First-principles data

Calculations on the intrinsic stacking fault (ISF) on (111) in random fcc Au$_{0.5}$Pd$_{0.5}$ (without segregation) with DFT-r2SCAN (remark: rough) yield an increase in separation across the fault, along the fault normal of 0.05 angstrom.

Calculations on MoO$_2$Cl$_2$ on unpassivated, bare Ir(111) (coverage 0.98 per nm², reacted: split into MoO2Cl (on Ir) and Cl (on Ir), 1 Mo-Cl bond opened) with r2SCAN+rVV10 (remark: this method missed its lab check; other products may be lower) yield a ΔE$_{ads}$, reactive, from the gas phase (exothermic < 0) of -2.65 eV.

Calculations on a Zn atom (in C2H5Zn; bonded to C, and to 3 Ru of the surface) of the adsorbed product of the step ZnEt2 → ZnEt* + Et* on clean (0001) surface of ruthenium (coverage 0.99 per nm²) with PBEsol ΔSCF on r2SCAN+rVV10 geometries (remark: not checked against measurements; the product may have lower forms) yield a core-level Zn 2p3/2 binding-energy shift (relative to Zn bonded to 2 C in gaseous ZnEt2, after adding the adsorbate-free surface's work function) of -2.34 eV.

With rev-vdW-DF2 on r2SCAN+rVV10 geometries, we obtain for one NH3 molecule in SiO$_2$ (amorphous, low density) (at one cell's lowest site, centred 2.39 Å from the nearest atom of the undisturbed glass, closest contact N to Si 1.98 Å) (remark: not checked against measurements; the glass is a bond-switching model) a dissolution energy (referenced to the free gas, negative if favorable) of -0.73 eV.

Calculations on gaseous TaF5(C2H4) (name: (ethylene)pentafluorotantalum) with ωB97M-V//ωB97X-D3(BJ) (remark: not checked against measurements; DFT may falsely share the charge between the ion's pieces) yield an adiabatic IP (cation fragments into a weakly bound complex) of 10.17 eV.

Calculations on the boron–gallium complex ($\mathrm{B_{Si}}$–$\mathrm{Ga_{Si}}$) in c-Si (in its lowest form at each charge) with DFT-r2SCAN yield a lowest eigenvalue of the elastic dipole tensor in charge state -1, with the Fermi level at the VBM (positive for lattice expansion) of -12.1 eV, an intermediate principal double-force moment of the defect (elastic dipole, positive = expansive), charge -1, Fermi level at the top of the valence band of -6.4 eV and a most positive principal value of the elastic dipole tensor for charge state -1, Fermi level pinned at the VBM (positive for an expansive defect) of -6.4 eV.

Calculations on gas-phase MoO$_2$Cl$_2$ fragmenting into MoOCl$_2$ and atomic oxygen with CCSD(T)//ωB97X-D3(BJ) (remark: not checked against measurements; some of this molecule's thresholds have a large triples correction) yield a BDE(0 K) of 6.17 eV.

Calculations on the tin–oxygen complex ($\mathrm{Sn_{Ga}}$–$\mathrm{O_{i}}$) in GaInO$_4$Zn (P2/m, no. 10) (with its cations ordered, in its lowest form at each charge) with DD-r2SCAN (remark: not checked against measurements) yield a defect relaxation volume in charge state -1 at E$_F$ = E$_{VBM}$ of 17.1 Å³, a relaxation volume at charge -1, Fermi level at the bottom of the conduction band of 13.4 Å³, a formation energy shift per percent of tensile biaxial (001) strain, q = -1, at E$_F$ = E$_V$ of -306 meV/% and a dE^f/dε under [100] uniaxial tension, charge state -1, E$_F$ = E$_V$ of -82 meV/%.

With DFT-HSE06, we obtain for the vacancy–vacancy complex ($\mathrm{Va_{O}}$–$\mathrm{Va_{O}}$) in m-HfO$_2$ (in its lowest form at each charge) (remark: the supercell may bias an open shell's anisotropy; not checked against measurements) a ΔE^f (q = +1, E$_F$ = E$_v$, hydrostatic, ΔV/V$_0$ = -1.5%) of -64 meV, a ΔE^f (q = +1, E$_F$ = E$_v$, hydrostatic, ΔV/V$_0$ = +1.5%) of 38 meV, a strain-induced shift in formation energy under -2% in-plane biaxial strain on (001), q = +1, E$_F$ = E$_{VBM}$ of -174 meV, a strain-induced shift in formation energy under +2% in-plane biaxial strain on (001), q = +1, E$_F$ = E$_{VBM}$ of 8 meV, a change in defect formation energy at -1% strain under uniaxial stress along [100], charge state +1, Fermi level at the VBM of -35 meV and a change in defect formation energy at +1% strain under uniaxial stress along [100], charge state +1, Fermi level at the VBM of 25 meV.

Calculations on the gas-phase reaction [Y(nPr)3]2 → 2 Y(nPr)3 with r2SCAN-D4//PBE0-D3(BJ) (remark: not checked against measurements) yield an enthalpy change of dissociation at 298 K of 187.6 kJ mol⁻¹.

With ωB97M-V//ωB97X-D3(BJ), we obtain for the gas-phase dissociation V(OMe)2⁺ → V(OMe) + OCH3⁺ (rearranged) (remark: not checked against measurements) a ΔE of dissociation at 0 K of 4.81 eV.

With r2SCAN-D4//ωB97X-D3(BJ), we obtain for the electron-induced heterolytic cleavage WO$_2$I$_2$ → WO$_2$I⁺ + I⁻ in the gas phase (remark: not checked against measurements) an E$_{th}$ (thermochemical, 0 K) of 9.36 eV.

Calculations on cyclo[CH$_2$CHCHCHCHCH]* → C$_6$H$_6$* + H* on Cu(111) with harmonic transition-state theory on r2SCAN+rVV10//rev-vdW-DF2 (remark: the same calculation in rev-vdW-DF2 missed its lab check on barriers) yield a base-10 logarithm of the forward reaction rate constant in s⁻¹ at 200 °C of 7.7, a base-10 logarithm of the forward reaction rate constant in s⁻¹ at 300 °C of 8.8, a base-10 logarithm of the forward reaction rate constant in s⁻¹ at 400 °C of 9.7 and a common logarithm of the rate constant of the back reaction in s⁻¹ per site, at 300 °C and unit coverages of 3.0.

With r2SCAN+rVV10, we obtain for a single Si atom interacting with a free-standing graphene sheet with one C vacancy (remark: only between two bound sites, not for getting free) a zero-point correction to the barrier to pass through the sheet from where it lands of 0.00 eV.

With rev-vdW-DF2 + harmonic transition-state theory, we obtain for outward hopping of C at the Si termination of CoSi$_2$(111) (2.0 C atoms/nm², from its most stable site up to 2.58 Å deep to that on the surface) (remark: not checked against measurements; the thin clean slab is slightly more stable with its upper planes slid) a log₁₀(k/s⁻¹) at 200 °C of 9.4, a log₁₀(k/s⁻¹) at 300 °C of 10.1 and a log₁₀(k/s⁻¹) at 400 °C of 10.5.

Calculations on the gas-phase reaction In(OH)3 → In(OH)2 + OH with ωB97M-V//PBE0-D3(BJ) (remark: not checked against measurements) yield a bond dissociation enthalpy at 298 K of 345.8 kJ mol⁻¹, a G(products) − G(reactants) at 298 K and 1 bar of 300 kJ mol⁻¹, a G(products) − G(reactants) at 500 K and 1 bar of 268 kJ mol⁻¹ and a G(products) − G(reactants) at 700 K and 1 bar of 237 kJ mol⁻¹.